When a zinc interstitial defect (Zn(i)) in alpha-TeO2 is calculated with r²SCAN, the distance from the Zn atom to its nearest neighbour, O (charge -2) is 1.93 Å.